Computed values

Within BLYP, Cu₃Pt(0001) (space group P6₃/mmc) (10.6 Å slab) (remark: doubtful) is found to have a density of states N(E) averaged over approximately E_F ± 0.2 eV of 0.398 states/eV per atom.

Within HSE06, the (10-11) surface of Y2Hf2Ir3 (space group R-3m) (3.9 Å film) is found to have a density of states N(E) averaged over approximately E_F ± 0.2 eV of 0.665 states/eV per atom.